- clean C54-TiSi2(001), reaction Ru(chd)(CO)3 → Ru(chd)(CO)2* + CO* (with further changes of bonds; Ru(chd)(CO)3 = tricarbonyl(1,3-cyclohexadiene)ruthenium), slab cell with a surface area of 1.57 nm²: rev-vdW-DF2//r2SCAN+rVV10 (remark: r2SCAN+rVV10 missed its lab check on barriers; other bonds change too; the slab has a lower form) transition-state level, with the zero of energy at the separated reactants -2.25 eV
- cubic W (#229), freestanding 0.76-nm-diameter nanowire oriented along the [100] direction, 9 atoms per unit cell: RPBE on rescaled r2SCAN geometries (remark: not checked against measurements) E − E_bulk per atom at 0 K 1.738 eV atom⁻¹, energy relative to bulk, normalised to the nominal surface area (T = 0 K) 3.26 J/m2
- amorphous InGaZnO4, O atom (bonded to 1 In, 1 Ga and 1 Zn; 3.09 Å from the defect) at an O vacancy holding two H (charge +2; as one H on metal and a hydroxyl; the missing O was bonded to 2 In and 1 Zn; nearest metals In at 2.0 Å, In at 2.3 Å, Zn at 2.7 Å, Ga at 3.4 Å and Ga at 3.6 Å): r2SCAN (remark: not checked against measurements; a learned potential made the glass; the structure isn't a minimum in HSE06; without the cell's charged background, about 0.2 eV higher per unit of positive charge; with the core hole its sign may differ) initial-state oxygen 1s core-electron binding energy minus its mean value in the film without defects -0.15 eV, initial-state O 1s core-level binding energy shift relative to the same atom in the defect-free structure 0.35 eV
- zinc-blende GaAs, interstitial Ar: DD-RSH-CAM (remark: a lower state may be missing; this method missed its lab check) sole stable charge state 0.00 e